Calculations on argon trapped by the titanium vacancy in titanium silicide (TiSi₂) [Fddd, orthorhombic] with r²SCAN (remark: not checked against measurements; the small cell strains the interstitial, raising its energy) yield a log10 of the vacancy-to-host-atom ratio at which half of the argon is trapped at 100 °C of -40.9, a log10 of the vacancy-to-host-atom ratio at which half of the argon is trapped at 400 °C of -23.0 and a log10 of the vacancy-to-host-atom ratio at which half of the argon is trapped at 800 °C of -14.7.